- Ga7NAs6 (R3m, No. 160): PBE0-1/3 computed E_g^dir 0.603 eV
- MnCoSi4 (P4/mmm, No. 123): r2SCAN+SOC net magnetic moment μ 0.19 μ_B/atom
- Al2Zr2Zn (I4/mmm, No. 139): DFT (PBEsol) (ρλ)_c 18.80 10⁻¹⁶ Ω m²
- Pt3Ni2Cd (P4/mmm, No. 123): DFT (PBEsol) crystal density 16.05 g cm⁻³, average distance from each atom to its closest neighbor 2.619 angstrom, cell length a 2.778 angstrom, lattice parameter c 10.93 angstrom, mean bond length between the Cd site and its 12 nearest neighbours 2.838 angstrom
- Al2PAsO8 (Cmmm, No. 65): DFT (r2SCAN) (remark: without LO-TO splitting) highest optical phonon frequency at Γ 894 1/cm
- Pt2AgZn (Pmm2): DFT (PBEsol) ν_H 0.382, longitudinal wave speed c_L in a polycrystal 4.028 km/s, polycrystalline shear wave velocity 1.762 km/s, Debye temperature Θ_D from the average sound velocity 240.2 K
- Ti2CoAl3 (R-3m), on the lattice of Ti2AgAl3: hybrid DFT (HSE06) (remark: without LO-TO splitting) highest optical phonon frequency at Γ 472 1/cm
- Nb3WMo4 (P4/mmm, No. 123): WC computed bandgap 0.00 eV
- VRuBi (F-43m, No. 216): DFT (PBEsol) E_f 0.18 eV/atom
- Y2Rh4Ga3BC2 (Amm2, No. 38): PET-MAD-S 1.6 (machine-learned potential) (remark: doubtful: the cell and its end members may not have kept one structure) mixing enthalpy with respect to I4/mmm YRh2B2C and I4/mmm YRh2Ga2C 45.19 meV/atom
- HfZrSi (P4/nmm): hybrid DFT (HSE06) C33 307.1 GPa, C44 83.45 GPa, ν_H 0.286
- Au2CaSnSe2Te2 (C2, No. 5): LMBJ electron effective mass 0.85 m0